DFT results

Q: What does DFT-r2SCAN give for dilute-limit S incorporation in hexagonal Mn<sub>3</sub>Sn (remark: it replaces Mn; with a chemical potential of 0.0 eV for the replaced atom)?
A: The E<sub>sol</sub> relative to the pure solute element is -0.51 eV.

Q: What does DFT-r2SCAN give for dilute-limit Pd incorporation in Cu<sub>3</sub>Al [Pmmn, orthorhombic] (remark: it replaces Cu; with a chemical potential of -0.07 eV for the replaced atom)?
A: The E<sub>sol</sub> relative to the pure solute element is -0.85 eV.

Q: What does DFT-r2SCAN give for dilute-limit Ti incorporation in L12 scandium trialuminide [Pm-3m, cubic] (remark: it replaces Sc; with a chemical potential of -1.92 eV for the replaced atom)?
A: The E<sub>sol</sub> relative to the pure solute element is -1.61 eV.

Q: What does DFT-r2SCAN give for dilute O<sub>C</sub> in ZrAl<sub>8</sub>C<sub>7</sub> [R-3m, rhombohedral] (remark: with a chemical potential of 0.0 eV for the replaced atom)?
A: The E<sub>sol</sub> relative to the pure solute element is -5.40 eV.